HSE06 at r2SCAN's lattice run on sinoite (disilicon dinitride oxide), O_N–N_O complex, charge -2, C1 symmetry, atom: the defect's O, with 2 Si as neighbours (remark: the structure may be metastable in r2SCAN) finished: single-atom (Einstein) wavenumber (stiffest axis, with all other atoms held) = 604 cm-1
r2SCAN run on elemental silicon, O_i–Pt_Si complex, charge -1, Cs symmetry, atom: the defect's O, with 2 Si as neighbours finished: single-atom (Einstein) wavenumber (stiffest axis, with all other atoms held) = 1007 cm-1, single-atom (Einstein) wavenumber (middle axis, with all other atoms held) = 162 cm-1, single-atom (Einstein) wavenumber (softest axis, with all other atoms held) = 137 cm-1
HSE06 at r2SCAN's lattice run on monoclinic hafnium(IV) oxide, point defect O_i, charge -2, C1 symmetry, atom: the defect's O, with 3 Hf and 4 O as neighbours finished: single-atom (Einstein) wavenumber (stiffest axis, with all other atoms held) = 625 cm-1
r2SCAN run on alpha-quartz SiO2 (P3221), C on O's site next to Sn on Si's site, charge -1, C1 symmetry, atom: the defect's C, with 1 Si and 1 Sn as neighbours finished: single-atom (Einstein) wavenumber (stiffest axis, with all other atoms held) = 858 cm-1, single-atom (Einstein) wavenumber (middle axis, with all other atoms held) = 549 cm-1, single-atom (Einstein) wavenumber (softest axis, with all other atoms held) = 272 cm-1